At the DFT-r2SCAN level, MoMg₃N₄ (space group Pmn2₁) (at T = 300 K) shows a grain-interior phonon thermal conductivity parallel to a at 100 nm grain size of 17 W m⁻¹ K⁻¹, a single-grain lattice thermal conductivity κl (b axis, 100 nm grain) of 13 W m⁻¹ K⁻¹ and a κL along c in a single 100 nm grain of 22 W m⁻¹ K⁻¹.